Simulation summary

Within PBEsol ΔSCF on r²SCAN geometries, a Zn$_{\mathrm{Ga}}$-N$_{\mathrm{As}}$ pair in GaAs (charge -1, atom: As with 3 Ga at 2.43 to 2.46 Å and 1 Zn at 2.51 Å, 2.5 Å from the defect) (remark: such values missed their lab check; one k-point can split like atoms by about 0.3 eV) is found to have a core-level As 3d binding-energy shift (relative to the perfect crystal) of -0.48 eV.